Calculated properties

F substituting for Cl in RbBr2Cl (space group P-1) (1 in 6) was studied in DFT (PBEsol), where its calculated largest energy gap near the Fermi level equals 2.199 eV and its calculated energy separation between the highest filled and lowest empty states equals 2.199 eV.

TiAg4Se4 (space group No. 121) was studied in HSE06 hybrid DFT, where its calculated largest energy gap near the Fermi level equals 1.882 eV and its calculated energy separation between the highest filled and lowest empty states equals 1.882 eV.

A neutral S-on-Cd antisite (site 5 of 6) in Cd8S7Se (space group Pmm2) (32-atom cell) was studied in HSE06 hybrid DFT, where its calculated largest energy gap near the Fermi level equals 1.617 eV and its calculated energy separation between the highest filled and lowest empty states equals 1.617 eV.

Within HSE06 hybrid DFT, Ba4P2S (space group No. 141) is found to have a calculated largest energy gap near the Fermi level of 1.775 eV and a calculated energy separation between the highest filled and lowest empty states of 1.775 eV.

Within HSE06 hybrid DFT, Zn substituting for In (site 1 of 2) in Cu2HgIn2S5 (space group P1) (1 in 8) is found to have a calculated largest energy gap near the Fermi level of 0.823 eV and a calculated energy separation between the highest filled and lowest empty states of 0.000 eV.

Within DD-RSH-CAM, LaCoN3 (space group C2/m) is found to have a calculated largest energy gap near the Fermi level of 1.320 eV and a calculated energy separation between the highest filled and lowest empty states of 1.320 eV.

As measured, La2O3 (C-form, Ia-3) has an optical gap of 5.6 eV (film, onset of strong absorption, UV absorption edge). Within HSE06 hybrid DFT, Ta(La) (site 1 of 2) in bixbyite lanthanum sesquioxide (1 in every 16 substituted) is found to have a calculated largest energy gap near the Fermi level of 3.970 eV, a calculated energy separation between the highest filled and lowest empty states of 0.000 eV, a total magnetization of the cell of 2 Bohr magnetons and a largest on-site spin moment of 0.041 Bohr magnetons.

Within DD-r2SCANH, neutral Hf(i) in HfCs2BrI5 (space group No. 107) (36 atoms per supercell) (remark: doubtful) is found to have a calculated largest energy gap near the Fermi level of 1.206 eV and a calculated energy separation between the highest filled and lowest empty states of 1.206 eV.